DFT results

monoclinic Al7Ni4Co3 (space group Pm, monoclinic) by hybrid DFT (HSE06) → density of states within about 0.4 eV of the Fermi level 0.318 states/eV per atom
orthorhombic Ag8Sc2CaSr3Ge6 (space group Fmm2, orthorhombic) by PET-MAD-S 1.6 (machine-learned potential) → bulk modulus 64 GPa
Hf2S (space group P63/mmc), Au substituting for Hf, 1 in 16 by r²SCAN+SOC → density of states within about 0.4 eV of the Fermi level 0.387 states/eV per atom
tetragonal Zn5Ni3La2 (space group P-4m2, tetragonal), neutral point defect Va_Ni (4-fold site), 30-atom cell, from the pure elements by r²SCAN+rVV10 → defect formation energy 0.86 eV
ZrO2 (space group Pnma) by TASK → onset of strong absorption (10 per μm) 5.955 eV, reflectance at 589 nm 10.32 %, refractive index at 589 nm 1.946, extinction coefficient at 589 nm 0.000, refractive index at 193 nm 2.803, extinction coefficient at 193 nm 0.820; vs lab value: ZrO2 (phase not stated): refractive index = 2.1 (at 633 nm)
wadsleyite (Mg2SiO4) (space group Imma), Cd substituting for Si, 1 in 8 by r²SCAN+rVV10 (remark: doubtful: the cell isn't fully relaxed) → substitution energy 9.69 eV
Pt3Au (space group Pmmm), (110) surface, 11.4 Å film by AM05 (remark: doubtful: it includes the strain energy of another functional's geometry) → surface energy 1.87 J/m2
CsCl-type InPd, point defect Fe_Pd, 25% Fe by hybrid DFT (HSE06) → density of states within about 0.4 eV of the Fermi level 0.279 states/eV per atom, spin polarisation near the Fermi level -10.06 %, net spin moment of the cell 2.273 μB, largest spin moment on one atom 2.937 μB